Computed values

HCOOH adsorbed on Ru(10-15) precovered with 1.2 dmbd per nm² (1.69 nm² cell, dmbd: 2,3-dimethylbutadiene) was studied in rev-vdW-DF2 (remark: an adsorbed state may be short-lived), where its shortest bond from adsorbate O to surface Ru equals 2.03 Å, its shortest bond from adsorbate C to surface Ru equals 2.15 Å, its longest O-C bond length within the adsorbate equals 1.44 Å, its C-H bond length within the adsorbate equals 1.10 Å and its O-H bond length within the adsorbate equals 0.98 Å.